PET-MAD-S 1.6 (machine-learned potential) predicts that CdInAlTe4 [I-4] (remark: without LO-TO splitting) has a top zone-centre optical mode of 311 cm^-1.

HSEsol gives ω-Zr [P6/mmm] (remark: without LO-TO splitting) a top zone-centre optical mode of 168 cm^-1.

SevenNet-0 (machine-learned potential) predicts that CdO3Pb [R-3] (on the lattice of CdSnO3) (remark: without LO-TO splitting) has a top zone-centre optical mode of 559 cm^-1.

MACE-MPA-0 (machine-learned potential) gives Au4GaIn2Sr2Zn [C222] (remark: without LO-TO splitting) a top zone-centre optical mode of 151 cm^-1.

LC-ωPBE predicts that Sr4Al6O12Te [I-43m] (remark: without LO-TO splitting) has a top zone-centre optical mode of 954 cm^-1.

HSE06 predicts that AlB2-type NbB2 [P6/mmm] (-1.6% biaxial strain in the (10-10) plane) (remark: without LO-TO splitting) has a top zone-centre optical mode of 850 cm^-1.

PBEsol+D3(BJ) gives HgLi2Se2SiTe2 [Fmm2] (+3.6% shear strain between [010] and [100]) (remark: without LO-TO splitting) a top zone-centre optical mode of 449 cm^-1.

PET-MAD-S 1.6 (machine-learned potential) gives BaMgSF2 [P4mm] (remark: without LO-TO splitting) a top zone-centre optical mode of 336 cm^-1.

r²SCAN predicts that BaCa3Ge4Zn4 [C2/m] (-2.4% uniaxial strain along [001]) (remark: without LO-TO splitting) has a top zone-centre optical mode of 249 cm^-1.

PET-MAD-S 1.6 (machine-learned potential) predicts that F6PdRa [R-3m] (remark: without LO-TO splitting) has a top zone-centre optical mode of 508 cm^-1.

MACE-MPA-0 (machine-learned potential) gives C4Fe4LaSr3 [I4mm] (on the lattice of Ca3LaFe4C4) (remark: without LO-TO splitting) a top zone-centre optical mode of 453 cm^-1.

r²SCAN+D3(BJ) gives AcF2I [P-3m1] (-2.4% uniaxial strain along [1-100]) (remark: without LO-TO splitting) a top zone-centre optical mode of 347 cm^-1.